According to r2SCAN with the gap of HSE06, with independent particles, double perovskite Sr₂InOsO₆ has a film k at 193 nm of 0.55 and a n (film, λ = 193 nm) of 2.26. According to DFT-r2SCAN, orthorhombic Y₂Pd₂Al (Immm, no. 71) has a magnetization M of 0.00 μB per atom. At the r2SCAN+U level, monoclinic CrP₂O₇ (P2₁, no. 4) shows a site magnetic moment (max.) of 1.76 Bohr magnetons, a saturation magnetization of 0.19 T and a FM stabilisation energy against the most favourable competing order of 4 meV per magnetic atom. According to DFT-r2SCAN, the (201̄) face of monoclinic NaAgGa₂O₄ (P2₁, no. 4) has a surface energy γ of 1.10 J/m2. According to Boltzmann equation in r2SCAN, with Sn's mass set to 178.5, trigonal ZnSnN₂ (P3m1, no. 156) (temperature: 300, mass of: Sn, mass: 178.5) has an average lattice thermal conductivity at 300 K (BTE, r2SCAN) with the atomic mass of one element changed of 7.69 W/m-K, a lattice thermal conductivity along the most conductive direction at 300 K (BTE, r2SCAN, atomic mass of one element changed) of 8.08 W/m-K, a κ_lat along the lowest-conductivity axis (T = 300 K, BTE, r²SCAN, mass of one atomic species changed) of 7.50 W/m-K, a lattice thermal conductivity anisotropy κ_max/κ_min at 300 K with one element's mass changed (BTE, r2SCAN) of 1.08, a direction-averaged κL at 300 K without isotope scattering (r2SCAN phonon BTE, modified atomic mass for one element) of 7.82 W/m-K and a mean fractional linewidth ⟨Γ/ω⟩ at T = 300 K from the phonon BTE (r2SCAN, one element assigned a different mass) of 5.18 %. According to r2SCAN+rVV10, with independent particles, tetragonal LaAgIn₅ (P4/mmm, no. 123) has a film k at 193 nm of 1.90, a n (film, λ = 193 nm) of 0.64 and a thickness needed to block 193 nm light to OD 3 of 61 nm. According to r2SCAN+rVV10, from the Fermi surface, rhombohedral LiSnAs (R3̄m, no. 166) has an average Drude plasma frequency of 0.49 eV. At the r2SCAN with independent particles and HSE06's gap, where absorption reaches 1 per μm level, orthorhombic Y₃GaO₆ (Cmc2₁, no. 36) (remark: by direct transitions alone, 0.25 eV above the indirect gap) shows a threshold energy hν for an absorption coefficient of 1 per micron of 5.70 eV.